First-principles data

* amorphous Si3N4 with 4.3×10¹⁴ cm⁻² NH2 and 4.3×10¹⁴ cm⁻² NH, reaction Mo(CO)6 → MoC6O6(NH2)* (in which the surface's Si-N bond parts, with what it took from the surface in brackets) at a full inhibitor layer of hexafluoroacetylacetone (enol) (bound by Hhfac + NH2* → C5HO2F6* + NH3; 1.7 per nm²), 10 Pa gas pressure, 1.16 nm² cell: transition-state theory on optB88-vdW//r2SCAN+rVV10 (remark: not checked against measurements; its edge-sharing tetrahedra may be unusually reactive; one patch of a glass that a learned potential made; the product can fall back, so it assumes a further step that takes 1 s; the slab has a lower form; with estimated vibrations) log₁₀ of the net reaction rate per surface site (s⁻¹) at 150 °C, side reactions ignored -14.2, log₁₀ of the net reaction rate per surface site (s⁻¹) at 250 °C, side reactions ignored -12.5, log₁₀ of the net reaction rate per surface site (s⁻¹) at 350 °C, side reactions ignored -12.6